DFT results

Calculations on an unsupported (110) nanosheet comprising 4 cationic layers of t-HfO2 (P42/nmc) (3.6 × 3.6 × 5.2 Å cell setting, bare surfaces, lateral lattice parameters relaxed under symmetry constraints, areas from the unrelaxed slab) with r2SCAN+rVV10 (remark: not checked against measurements; keeps its phase only while its symmetry is held; the k-mesh can miss a band edge) yield an IP (average of both sides) of 7.69 eV, an E_vac − E_CBM averaged over both faces of 4.00 eV and a theoretical E_g (counting any surface states) of 3.69 eV.

Calculations on a free-standing (100) film of 6 cation layers cut from antipolar orthorhombic (Pbca) Hf0.5Zr0.5O2 (indexed on a 10.0 × 5.2 × 5.1 Å cell, Hf and Zr in alternate planes, at +1.5% biaxial strain, bare) with HSE06 on r2SCAN+rVV10 geometries (remark: not checked against measurements; the k-mesh can miss a band edge) yield an IP (average of both sides) of 8.13 eV, an E_vac − E_CBM averaged over both faces of 2.99 eV and a theoretical E_g (counting any surface states) of 5.14 eV.

With r2SCAN+rVV10, we obtain for a slab model of the orthorhombic Pca21 ZrO2 (110) surface (free-standing, 8 cation layers) (polarization along c, HCl adsorbed on both sides, 1 per side per 37 Å² surface cell) (remark: not checked against measurements; sensitive to the arrangement of H; the k-mesh can miss a band edge) an IP (average of both sides) of 7.96 eV, an E_vac − E_CBM averaged over both faces of 3.59 eV and a theoretical E_g (counting any surface states) of 4.37 eV.